Calculated properties

- surface reaction between RuCl(CO)₃* and AlH₃Cl* giving RuHCl(CO)₃* and AlH₂Cl* on ruthenium (0001): r²SCAN+rVV10//rev-vdW-DF2 (remark: this method puts whole depositions too far uphill; a ligand is bound by another atom than usual) reaction energy with each species adsorbed separately 0.62 eV
- the reaction CH3OH* + O* → CH3O* + OH* on Mo(321): RPBE//rev-vdW-DF2 (remark: not checked against measurements) reaction energy with each species adsorbed separately -1.03 eV